First-principles data

We ran r²SCAN+rVV10 on r²SCAN geometries on decohesion at a (110) layer of interstitial hydrogen atoms in cubic Nb (Im-3m) (3.24 H per nm² or 1 per 4 primitive cells of the plane, neutral cell, cut between atomic planes 2.34 Å apart) (remark: not checked against measurements) and found that its change in unrelaxed cleavage energy per H atom with respect to the pristine crystal is -0.14 eV, its maximum traction under rigid separation (estimated at the r2SCAN peak-traction opening) is 28.7 GPa and its relative change in peak traction compared with the pure crystal, estimated at the r2SCAN peak opening is 7.4 %.